Calculated properties

With PET-MAD-S 1.6+D3(BJ) (machine-learned potential), we obtain for YScN2 (C2/m) (remark: without LO-TO splitting) a maximum zone-center phonon frequency (no LO-TO splitting) of 622 cm-1.
With PBE, we obtain for HCdSeCl (P63mc) (remark: without LO-TO splitting) a maximum zone-center phonon frequency (no LO-TO splitting) of 2318 cm-1.
Calculations on Ga5PAs4 (R3m) with SevenNet-0+D3(BJ) (machine-learned potential) (remark: without LO-TO splitting) yield a maximum zone-center phonon frequency (no LO-TO splitting) of 347 cm-1.
With PBE, we obtain for B2 AlNi (Pm-3m) (remark: without LO-TO splitting) a maximum zone-center phonon frequency (no LO-TO splitting) of 290 cm-1.
Calculations on ordered Cd0.25Zn0.25Hg0.5Te (P-42m) (under uniaxial strain of +2% in the [001] direction) with CHGNet 0.3.0 (machine-learned potential) (remark: without LO-TO splitting) yield a maximum zone-center phonon frequency (no LO-TO splitting) of 128 cm-1.
Calculations on Zr5HfCN5 (P3m1) with PET-OMAD-S (machine-learned potential) (remark: without LO-TO splitting) yield a maximum zone-center phonon frequency (no LO-TO splitting) of 614 cm-1.
With EAM (force field), we obtain for CoPdNi (P3m1) (remark: without LO-TO splitting) a maximum zone-center phonon frequency (no LO-TO splitting) of 263 cm-1.
With r2SCAN, we obtain for SiSb2O7 (P63/m) (remark: without LO-TO splitting) a maximum zone-center phonon frequency (no LO-TO splitting) of 1024 cm-1.